First-principles data

reaction Ta((CH3)3CN)(N(CH3)2)(NH3)* → Ta((CH3)3CN)(HN(CH3)2)(NH2)* on N-terminated ε-TaN(10-11) by rev-vdW-DF2 → d(N–H) at the transition state for the bond being cleaved 1.33 Å, d$_{TS}$(N-H), forming bond 1.29 Å, magnitude of the imaginary frequency at the transition state in the rigid-slab approximation 1322 1/cm, transition-state net Bader charge of the adsorbate 0.33 e, ZPE correction to E$_a$,fwd -0.16 eV
gas-phase abstraction Rh(cod)Cp + OH → Rh(cyclo[CH2CH2CHCHCH2CHCHCH])Cp + H2O, cod: 1,5-cyclooctadiene by r²SCAN-D4//ωB97X-D3(BJ) (remark: the same calculation in ωB97M-V missed its lab check on activation energies) → 298 K activation enthalpy for the doublet channel measured from the separated-reactant asymptote -22.6 kJ mol⁻¹
diamond cubic silicon, Au$_{Si}$ defect, in its lowest form at each charge by DD-r²SCAN (remark: the spin is unsure) → (+1/0) charge transition level above the VBM 0.30 eV, pressure coefficient of the energy separation from the VBM up to the (+1/0) level 0 meV/GPa, pressure dependence of the (+1/0) level depth below E$_C$, d(E$_C$ − E$_T$)/dP -17 meV/GPa [measured: Si (Fd-3m): defect level above the valence band 0.33 eV (single crystal, for Au, donor, p-type, resistivity)]
4H-silicon carbide, Hf$_{C}$ defect, 4H polytype, hexagonal (h) C site, neutral, Hf relaxed off the site, like an interstitial beside a vacancy, 1e20 defects/cm³, averaged over directions by HSE06 (partly with r²SCAN force constants) + T-matrix and Boltzmann transport (remark: the same calculation in r2SCAN missed its lab check; from a small supercell, whose images affect the defect strongly) → κ$_{ph}$ at 300 K for a 20 nm phonon-boundary scattering length 21.3 W m-1 K-1, κ$_{ph}$ at 300 K for a 100 nm phonon-boundary scattering length 38.5 W m-1 K-1, κ$_{ph}$ at 300 K for a 1000 nm phonon-boundary scattering length 54.8 W m-1 K-1